Simulation summary

Q: What does r2SCAN give for Fe1 Ir2 (C2/m, No. 12)?
A: The unsigned on-site spin magnetic moment (Fe, w/ SOC) is 3.09 μ_B.

Q: What does r2SCAN+rVV10 give for Ag1 Br6 I1 Rb1 (Imm2, No. 44)?
A: The unsigned on-site spin magnetic moment (Ag, w/ SOC) is 0.27 μ_B.